Calculated properties

* wet-etch step in which HCl in water breaks the Ge-O bond of the GeO cluster model Ge(OH)-OGeOH, 3 extra explicit H2O, [preassociated etchant] = 1 M, associative mechanism: LC-ωPBE-D3(BJ)/SMD//B3LYP-D4 (remark: this method missed its lab check) ΔG of the first intermediate (adduct) vs. separated reactants at 25 °C -27.9 kJ/mol, ΔG(separated reactants → TS2) at 25 °C (H transfer) -10.6 kJ/mol, relative free energy at 25 °C of the adduct formed as the second intermediate, with the sum of the isolated reactants set to zero -16.9 kJ/mol, Gibbs energy ΔG of transition state 3 (hydrogen transfer step) with respect to infinitely separated reactants at 25 °C -10.7 kJ/mol, Gibbs free energy of the third intermediate (adduct) relative to the separated reactants at 25 °C -23.4 kJ/mol, Gibbs energy of the fourth transition state relative to the separated reactants (Ge-Cl forms and Ge-O breaks, 25 °C) -2.3 kJ/mol
* F⁻-induced Si–O bond scission in the SiO2 model cluster SiF3-OSiH3 in water, explicit solvation by 6 further H2O, 1 mol dm⁻³ etchant, by an associative mechanism: r2SCAN-D4/SMD//B3LYP-D4 (remark: this method missed its lab check) ΔG of the first intermediate (adduct) vs. separated reactants at 25 °C -33.0 kJ/mol, relative free energy of TS2 at 25 °C (Si-O bond formation, separated reactants taken as zero) -14.6 kJ/mol, relative free energy at 25 °C of the adduct formed as the second intermediate, with the sum of the isolated reactants set to zero -41.8 kJ/mol, Gibbs free energy of the third intermediate (adduct) relative to the separated reactants at 25 °C -27.6 kJ/mol, Gibbs free energy of the fourth intermediate (adduct) relative to the separated reactants at 25 °C -23.5 kJ/mol, Gibbs energy change from the separated reactants to the fifth transition state (Si–O bond rupture) at 25 °C -11.7 kJ/mol